When Al(N(CH3)2)2(Me-amd) adsorbed on Al-terminated θ-CuAl2(001) (Me-amd: N,N'-dimethylacetamidinate) is calculated with rev-vdW-DF2 (remark: this method missed its lab check on binding energies), the ΔG_ads (harmonic approximation, 300 °C, 10 Pa) is -0.23 eV and the ΔG_ads (harmonic approximation, 400 °C, 10 Pa) is 0.17 eV.
We ran rev-vdW-DF2 on CH₃CHO on η2-CuAl(001) with mixed Al/Cu termination (cell axes ordered b < c < a) (remark: this method missed its lab check on binding energies) and found that its ΔG_ads (harmonic approximation, 200 °C, 10 Pa) is -0.60 eV, its ΔG_ads (harmonic approximation, 300 °C, 10 Pa) is -0.33 eV and its ΔG_ads (harmonic approximation, 400 °C, 10 Pa) is -0.07 eV.